First-principles data

Compound  System  Method  Remark  Highest temperature of the ALD window (scanned from 50 to 400 °C) [°C]
Ir deposition on an Ir(211) substrate by thermal ALD with sequential exposures to Ir(CH$_{2}$CHCH$_{2}$)$_{3}$ and then O$_{2}$  doses: 10 Pa for 2 s then 100 Pa for 10 s, with 5 s purges  a mean-field microkinetic model on rev-vdW-DF2 (worse than guessing on published processes)  this model missed its lab check; every site acts as a step edge in the model; the precursor already loosens a ligand as it lands; the model has no sink for the precursor's carbon, so any that stays limits growth; no sign that the precursor is stable; rests on which adsorbates are assumed to crowd each other; the precursor may go on decomposing, so the real window may end far lower; the film may be impure; near this end, the outcome rests on a by-product's vapour pressure, which is very unsure; near this end, growth that counts as self-limited may still rise with the dose  300
thermal ALD recipe for Ru on Ru(0001) (pulse order: (EtC6H5)Ru(1,3-chd), H$_{2}$O)  doses: 10 Pa for 2 s then 100 Pa for 10 s, with 5 s purges, PhEt: ethylbenzene, chd: 1,3-cyclohexadiene  a mean-field microkinetic model on r2SCAN+rVV10//rev-vdW-DF2 (worse than guessing on published processes)  this model missed its lab check; the model has no sink for the precursor's carbon, so any that stays limits growth; no sign that the precursor is stable  400